Calculated properties

With r2SCAN+rVV10, we obtain for Se-doped 2H-MoS2 (P63/mmc) with 2.08% of S sites substituted (7.7×10²⁰ cm⁻³) (layered bulk, q = 0 dopants in a periodic supercell, cell fixed at the host r2SCAN+rVV10 lattice, dopant site 3m) (remark: not checked against measurements) a mean nearest-neighbor distance of Se of 2.523 Å, a displacement of Se from the lattice site of 0.15 Å and a mean nearest-neighbor distance of the replaced atom in the undoped host of 2.405 Å.